HSE06@PBE gives the (11-20) surface of CuPt-ordered InAlP2 (R3m) (6.1 Å film) an E_vac − E_CBM of 4.58 eV.
DFT-LDA gives the CuPt-ordered In0.5Ga0.5Sb(11-20) surface (R3m, rhombohedral) (4.5 Å thick film) an E_vac − E_CBM of 3.98 eV.
r2SCAN meta-GGA predicts that the (110) surface of Li4NH (I41/a) (3.4 Å film) has an E_vac − E_CBM of 1.25 eV.
rev-vdW-DF2 predicts that a 2D slab of In5GaSe4S2 (Cm, monoclinic) (N = 2 layers) (remark: doubtful) has an E_vac − E_CBM of 4.91 eV.
rev-vdW-DF2 predicts that the ScAl5N6(010) surface (C2/m, monoclinic) (8.8 Å thick film) has an E_vac − E_CBM of 4.01 eV.
BLYP predicts that a 2D slab of ordered W0.5Mo0.5Te2 (Cm, monoclinic) (N = 2 layers) (remark: doubtful) has an E_vac − E_CBM of 3.50 eV.
GGA-PBEsol gives the CdSe2O5(001) surface (C2/c, monoclinic) (7.8 Å thick film) an E_vac − E_CBM of 3.49 eV.
DFT-LDA gives a 2D slab of In6Se5S (Cm, monoclinic) (1-layer-thick film) (remark: doubtful) an E_vac − E_CBM of 4.59 eV.
Experiment gives CdF2 (fluorite, Fm-3m) an electron affinity of 4 eV (single crystal, photoemission yield). GGA-PBE predicts that the fluorite cadmium fluoride(110) surface (9.4 Å thick film) has an E_vac − E_CBM of 4.35 eV.
SCAN predicts that the Li2PdH4(101) surface (I4/mmm, tetragonal) (3.7 Å thick film) has an E_vac − E_CBM of 2.98 eV.
revPBE gives a 2D slab of germanium selenide an E_vac − E_CBM of 3.17 eV.
GGA-PBEsol gives a 2D slab of WMoSe2Te2 (Pm, monoclinic) (1-layer-thick film) an E_vac − E_CBM of 3.69 eV.
HSE06@PBE predicts that a sheet of SnPtS4 (P2/m) (2 layers) has an E_vac − E_CBM of 4.67 eV.
vdW-DF-C09 gives the (010) surface of LaTaO4 (Cmc21) (15.0 Å film) an E_vac − E_CBM of 2.90 eV.
As measured, SiO2 (amorphous) has an electron affinity of 0.9 eV (300 K, approximate). r2SCAN meta-GGA gives the (110) surface of stishovite (SiO2) (P42/mnm) (14.7 Å film) an E_vac − E_CBM of 3.44 eV.
PBE+D3(BJ) predicts that a 2D slab of Mg2CaCl6 (C2/m, monoclinic) (1-layer-thick film) has an E_vac − E_CBM of 2.66 eV.